Computed values

At the r2SCAN+rVV10 level, Ag2VF8 [C2/m, no. 12] shows a formation enthalpy of -2.2 eV atom⁻¹.
At the r2SCAN with HSE06 band edges level, an O(i) center in barium pentatitanate [P21/c, no. 14] (at the allowed chemical potentials that minimize its formation energy) (remark: further charges may be stable) shows a formation energy at the VBM for charge state +4 of -2.50 eV, a formation energy at the VBM for charge state +3 of -1.66 eV, a formation energy at the VBM for charge state +2 of -0.32 eV, a formation energy at the VBM for charge state +1 of 1.00 eV, a formation energy at the VBM for charge state 0 of 2.29 eV and a formation energy at the VBM for charge state -1 of 5.31 eV.
At the r2SCAN+rVV10 level, a neutral Se vacancy in β-GaSe [P63/mmc] (Se-rich) shows a formation enthalpy of 3.2 eV.
According to DD-RSH-CAM, an In(Cd) center in Cd4ZnSe5 [R3m, no. 160] (Wyckoff position 3a (0, 0, 0.4)) has a trap level Et − Ev (1+/0) of 2.06 eV and a donor ionization energy (1+/0) of 0.02 eV.
At the r2SCAN with HSE06 band edges level, a N(O) center in SrBiO3 [P21/c, no. 14] (on the 4e position, fractional coordinates 0.23, 0.69, 0.45) (remark: further charges may be stable) shows a trap level Et − Ev (1+/1-) of 0.65 eV and a trap depth Ec − Et (1+/1-) of 0.54 eV.
According to r2SCAN+rVV10, the (100) Cs(C2HO4)(C2H2O4)·2H2O surface [P-1, no. 2] (CsH (out of CsH2) termination above O, from the bulk band edges) has an electron affinity of 2.9 eV.
According to r2SCAN with HSE06 band edges, a Sn(K) center in KTP-type KSnO(PO4) (Wyckoff position 4a at (0.13, 0.78, 0.26), chemical potentials most favourable to the defect) (remark: further charges may be stable) has a defect formation energy E^f for a mid-gap Fermi level of -0.07 eV.
According to r2SCAN meta-GGA, the (11-20) surface of ternary skutterudite Rh2Ge3Se3 [R-3] (ending in half a plane of Rh4Ge2Se2 over Ge2Se2) has a WF of 4.6 eV.
At the r2SCAN with HSE06 band edges level, O vacancy in Ruddlesden-Popper Ba2ZrO4 [I4/mmm] (site 4e at 0 0 0.16) (remark: further charges may be stable) shows a trap level Et − Ev (2+/1+) of 2.94 eV, a trap depth Ec − Et (2+/1+) of 1.66 eV, a trap level Et − Ev (1+/0) of 4.18 eV and a donor ionization energy (1+/0) of 0.42 eV.
At the HSE06 hybrid DFT level, the (100) surface of NaGaH4 [Cmcm] (ending in H over NaGaH2, from the bulk band edges) shows an IP of 7.5 eV.
According to HSE06 hybrid DFT, the (001) InCrO4 surface [Cmcm, no. 63] (half a plane of In termination above O, from the bulk band edges) has an IP of 7.0 eV.
According to r2SCAN+rVV10, 2H-vanadium disulfide [P63/mmc, no. 194] has a convex hull distance ΔE_hull of 14 meV per atom, a cohesive energy of 4.75 eV atom⁻¹ and a calculated density of 3.62 g/cm^3.
According to DD-RSH-CAM, a N(O) center in strontium lanthanum gallate [I4mm, no. 107] (on the 4b lattice site at 0, 0.5, 0.15) (remark: further charges may be stable) has an acceptor ionization energy (0/1-) of 2.87 eV and a trap depth Ec − Et (0/1-) of 3.06 eV.
According to HSE06 hybrid DFT, the (001) surface of Hg2SnSiP4 [I-4] (ending in half a plane of P over HgSn, from the bulk band edges) has an IP of 5.4 eV.
At the r2SCAN meta-GGA level, the (01-12) Hf3TaC4 surface [R-3m, no. 166] (half a plane of Hf termination above 2 C) shows a WF of 2.5 eV.
At the HSE06 hybrid DFT level, the (102) lanthanum copper oxyselenide surface [P4/nmm, no. 129] (CuO termination above Se, from the bulk band edges) shows an electron affinity of 1.7 eV.
At the r2SCAN meta-GGA level, the (010) LaNiGa surface [P21/c, no. 14] (Ni termination above LaGa) shows an isotropic part of the surface stress tensor (positive for tension) of 0.3 N/m.
At the r2SCAN meta-GGA level, the (100) cubic K2Sn2O3 surface (K4O2 termination above O, from the bulk band edges) (remark: The ionisation energy lies outside the usual range, so it may be wrong) shows an IP of 1.5 eV.
At the r2SCAN+rVV10 with HSE06 band edges level, a F(S) center in 1T-zirconium disulfide (at the allowed chemical potentials that minimize its formation energy) (remark: further charges may be stable) shows a formation energy at the VBM for charge state +1 of -0.59 eV and a formation energy at the VBM for charge state 0 of 1.07 eV.
According to r2SCAN meta-GGA, a neutral O vacancy in NaCuO [I4/mmm] (O-rich) has a formation energy before relaxation of 4.63 eV and a ΔM_net of 0.0 μB.
At the r2SCAN+rVV10 level, the (110) Ba4GeSiS8 surface [Pmc21, no. 26] (2 Ba termination above S) shows a theoretical surface electronic gap of 2.93 eV.
At the HSE06 hybrid DFT level, an O(F) center in strontium hexafluorozirconate [Cmme, no. 67] (Wyck. pos. 8m, x/a = 0, y/b = 0.08, z/c = 0.15) shows an acceptor ionization energy (0/1-) of 3.59 eV and a trap depth Ec − Et (0/1-) of 5.13 eV.
At the r2SCAN+rVV10 level, a dilute Mo solute in Sb8Te9 [R-3m, no. 166] (remark: it replaces Sb) shows a solution energy at the solubility limit of 0.86 eV, a solute relaxation volume of -9.5 Å³ per solute atom and a solute magnetic moment of 2.1 μB.
According to r2SCAN with HSE06 band edges, a Zn(i) center in zinc-blende gallium arsenide (at the allowed chemical potentials that minimize its formation energy) has a defect formation energy E^f for a mid-gap Fermi level of 2.43 eV.
According to r2SCAN with HSE06 band edges, a Zn(Se) center in ZnBe2Se3 [Cc, no. 9] (Wyckoff position 4a at (0.1, 0.42, 0.37), chemical potentials most favourable to the defect) (remark: further charges may be stable) has a formation energy at the VBM for charge state +2 of 0.45 eV, a formation energy at the VBM for charge state +1 of 1.77 eV, a formation energy at the VBM for charge state 0 of 3.67 eV, a formation energy at the VBM for charge state -1 of 6.11 eV, a formation energy at the VBM for charge state -2 of 9.50 eV and a formation energy at the VBM for charge state -3 of 13.65 eV.
According to r2SCAN with HSE06 band edges, a V(S) center in KNaS [Pnma, no. 62] (remark: further charges may be stable) has a no. of unpaired electrons for defect charge +2 of 0.00, a no. of unpaired electrons for defect charge +1 of 1 and a no. of unpaired electrons for defect charge 0 of 0.00.
At the r2SCAN with HSE06 band edges level, a V(Ca) center in Ca3Si8P14 [P21/c, no. 14] (4e site, x = 0.33, y = 0.15, z = 0.83, in the growth limit that most favours the defect) (remark: further charges may be stable) shows a defect formation energy E^f for a mid-gap Fermi level of 1.32 eV.
At the HSE06 hybrid DFT level, a random alloy of Hf0.95Ti0.05O2 [P21/c, no. 14] shows a theoretical energy band gap of 4.6 eV.
According to r2SCAN+rVV10 with HSE06 band edges, Fe on Zn's site in Cd3ZnTe4 [I-42m] has a zero-phonon line for electron capture in charge state +1 of 1.26 eV, a dFC (electron capture, initial charge state +1) of 0.14 eV, an emission peak energy for radiative electron capture in charge state +1 of 1.12 eV and a FWHM at 300 K of the luminescence from electron capture by a centre of charge +1 of 0.20 eV.
According to r2SCAN meta-GGA, the (112) LaAu2In2 surface [I4/mmm, no. 139] (Au termination above LaIn2) has a WF of 3.8 eV.
At the r2SCAN+rVV10 level, PdTiSe4 [P2/m, no. 10] shows a formation enthalpy of -0.7 eV atom⁻¹.
At the r2SCAN+rVV10 level, MnZrTe4 [P2/m, no. 10] shows an energy per unit area required to peel a layer from the bulk of 21.0 meV Å⁻², a per-atom exfoliation energy of 93 meV per atom, a monolayer DOS at EF of 0.46 per eV per atom, a work function of the layer of 5.12 eV and a single-layer total magnetization of 3.25 μB per formula unit.